Simulation summary

[r2SCAN+rVV10] polar orthorhombic (Pca21) ZrO2 with Fe on 18.8% of the cation sites and compensating vacancies on 4.69% of the O sites, stress-free, one quasi-random Zr26Fe6O61 cell: effective coordination number of iron = 5.1, average bond distance of Fe to its bonded neighbors = 2.003 Å, effective coordination number of zirconium = 6.5, average bond distance of Zr to its bonded neighbors = 2.134 Å, effective coordination number of oxygen = 3.3, average bond distance of O to its bonded neighbors = 2.109 Å